With HSE06, we obtain for the As_i defect in Al7BN8 (space group Cm, no. 8) (alloy with an ordered atomic arrangement) a r_min(As–B), charge state q = -3 of 1.92 Å.